DFT results

| Formula | Symmetry | Case | Method | Remark | Result | lab value |
|---|---|---|---|---|---|---|
| dhcp Pd | P63/mmc | +0.8% uniaxial strain along [11-20] | rMS-RPBEl | - | theoretical energy band gap 0.0 eV | unstrained Pd (phase not stated): band gap = 0 eV (a metal, no gap) |
| AlVO4 | P2/c | at 3 GPa | PBEsol+DMFT | - | long-time d-shell moment in the paramagnet (maximum over sites) 0.000 Bohr magnetons; largest instantaneous d-shell magnetic moment 1.441 Bohr magnetons | - |
| CdCu2SiSSe3 | Cm, no. 8 | +1.6% [100] uniaxial strain, lateral dimensions fixed | PBE0 | - | theoretical smallest direct gap 2.300 eV; strain energy 1.850 meV per atom; uniaxial stress (tension positive) 1.698 GPa | - |
| MgIr3 | Cmmm, no. 65 | - | DFT-PBEsol | - | ν (Hill average) 0.280; vL (polycrystal) 5.126 km s⁻¹; transverse wave speed cT in a polycrystalline solid 2.835 km s⁻¹; θD^el 387.7 K | - |
| Y3CuSi2Al3 | P-62m | - | SCAN | - | theoretical energy band gap 0.0 eV | - |
| VAg | P4/nmm | - | vdW-DF | doubtful | mean Fermi velocity ⟨vF⟩ 3.369 10⁵ m/s | - |
| Al2NiPtCo2 | P4mm, no. 99 | - | PET-OMat-S (machine-learned potential) | - | lowest zone-center optical phonon frequency (negative if imaginary) 105.8 cm-1 | - |
| AlKS2 | C2/c, no. 15 | - | PBEsol+SOC | - | electron band mass 0.33 m₀ | - |